DFT results

* H_i near the a-Al2O3/a-InGaZnO4 interface, site in a-Al2O3 at 5.2 Å from interface no. 2, bound to 1 O in the +1 state and to 3 Al in the -1 state: r2SCAN (remark: one site in one model; one charge is only metastable; its depth differs with its charge; the same calculation in HSE06 missed its lab check) +1/-1 trap level above the valence band edge of amorphous InGaZnO4 2.92 eV
* substitutional Al on the Ga site plus added F near the a-SiO2/a-InGaZnO4 heterointerface (interface model 2), 6.4 angstroms inside the InGaZnO4 (amorphous) from interface 1: HISS (remark: one site in one model; the passivant doesn't stay bonded at the defect; includes a wider rearrangement of the stack; its depth differs with its charge; the same calculation in HSE06 missed its lab check) +2/-1 trap level above the valence band edge of amorphous InGaZnO4 1.86 eV, +1/-1 trap level above the valence band edge of amorphous InGaZnO4 1.87 eV
* oxygen vacancy (V_O) close to the interface between amorphous HfO2 and amorphous InGaZnO4, 2.4 angstroms inside the InGaZnO4 (amorphous) from interface 1: TASK (remark: one site in one model; one charge is only metastable; the glass itself may hold the carrier; includes a wider rearrangement of the stack; a lower structure may be missing; the same calculation in HSE06 missed its lab check) +2/+1 trap level above the valence band edge of amorphous InGaZnO4 2.65 eV